According to PBEsol, Ba-substituted polar orthorhombic ZrO2 with Ba on 3.12% of cation sites and 1.56% of the O sites vacant to compensate it (one Zr31BaO63 quasi-random supercell as a single-domain (001) film, equibiaxial strain of -1%, Voigt axes set with 1 on the long axis and 3 on the polarization vector counted from the fluorite structure) (remark: not checked against measurements) has a d33,f along the film normal of -3.56 pm/V.
According to LDA, wurtzite Al0.67Sc0.33N doped with 8.33% Ga on the cation sites (film orientation (0001), 0% biaxial strain, single quasi-random Al28Sc16Ga4N48 supercell, mono-domain) (remark: the same calculation in r2SCAN+rVV10 missed its lab check) has a d33,f along the film normal of 14.43 pm/V.
According to LDA, Ba-substituted polar orthorhombic ZrO2 with Ba on 6.25% of cation sites and 3.12% of the O sites vacant to compensate it (one Zr30Ba2O62 quasi-random supercell as a single-domain (111) film, equibiaxial strain of -2%, Voigt axes set with 1 on the long axis and 3 on the polarization vector counted from the fluorite structure) (remark: not checked against measurements) has a d33,f along the film normal of -8.80 pm/V.
According to r2SCAN+rVV10, Pca2₁ ZrO2 ((101) layer strained biaxially by +2%, no domain walls, long axis as 1 and polarization direction as 3, fluorite taken as the nonpolar reference) (remark: not checked against measurements) has a d33,f along the film normal of -2.87 pm/V.
At the r2SCAN level, polar orthorhombic (Pca21) ZrO2 with Ce on 6.25% of the cation sites (one Zr30Ce2O64 quasi-random supercell as a single-domain (001) film, equibiaxial strain of -3%, Voigt axes set with 1 on the long axis and 3 on the polarization vector counted from the fluorite structure) (remark: not checked against measurements; functionals disagree widely) shows a d33,f along the film normal of -1.15 pm/V.
At the LDA level, polar orthorhombic (Pca21) ZrO2 with Ti on 6.25% of the cation sites ((111) film at +3% biaxial strain, one quasi-random Zr30Ti2O64 cell, single domain, axis 1 the long one and 3 along the polarization as counted from fluorite) (remark: not checked against measurements) shows a d33,f along the film normal of 6.62 pm/V.
At the r2SCAN level, calcium- and zirconium-codoped wurtzite GaN, with 8.33% and 8.33% of cation sites occupied, respectively (film orientation (0001), 0% biaxial strain, single quasi-random Ga40Ca4Zr4N48 supercell, mono-domain) (remark: the same calculation in r2SCAN+rVV10 missed its lab check) shows a d33,f along the film normal of 3.65 pm/V.
According to PBEsol, wurtzite GaN doped with 16.7% Sc on the cation sites (film orientation (0001), -3% biaxial strain, single quasi-random Ga40Sc8N48 supercell, mono-domain) (remark: the same calculation in r2SCAN+rVV10 missed its lab check) has a d33,f along the film normal of 1.44 pm/V.